crystal & space group & functional & result \\
\hline
ScGaAl3N5 & Imm2 & r²SCAN & static k value 9 \\
Ag2AlSr2 & Immm, no. 71 & PBEsol & bulk elastic modulus 43 GPa \\